DFT results

P$_{14}$S$_{6}$ (#8) | r2SCAN+D4 | atomic volume: 25.4 A^3/atom
Ni$_{5}$Co$_{12}$Y$_{2}$ (#12) | r2SCAN | atomic volume: 12.5 A^3/atom
LiMg2NiO4 (P4/mmm) | r2SCAN+U | max. atomic moment: 1.48 μB | magnetic polarization J: 0.28 T | abs(P(E$_{F}$)): 38 % | E(lowest non-FM order) − E(FM): 62 meV per magnetic atom
ReMnBr$_{6}$ (#162) | r2SCAN+U+rVV10 | density: 5.11 g/cm3